Compound & Symmetry & Functional & Remark & m$_{e}$* [m_e] \\
\hline
monoclinic ordered W$_{0.5}$Mo$_{0.5}$S$_{2}$ & Pm & PBE+D3(BJ) & doubtful & 0.59 \\
rhombohedral GaGeInO$_{4}$ & R3m & LDA & - & 0.26 \\